r2SCAN+rVV10 predicts that a bilayer of HfSSe (S-Hf-Se from the bottom) with its upper layer shifted 5/6 of the cell's long diagonal from AbC CbA stacking (sites lettered from the bottom, anions in capitals, AbC AcB is at 1/3) (remark: not checked against measurements) has an energy relative to AbC AcB stacking of 36.89 meV per unit cell, an interlayer spacing between the facing atomic planes of 3.441 Å and an electrostatic potential step (vacuum above minus below) of -118.5 mV. optB86b-vdW gives ZrSSe(S-Zr-Se)/ZrS2 in AbC CbA stacking, ZrSSe on top and its atoms listed from the bottom (stacking listed bottom to top, anions in uppercase, layers strained to a common in-plane lattice constant) (remark: not checked against measurements; sensitive to the choice of valence shells) an energy relative to AbC AcB stacking of 59.96 meV per unit cell and an interlayer spacing between the facing atomic planes of 3.448 Å.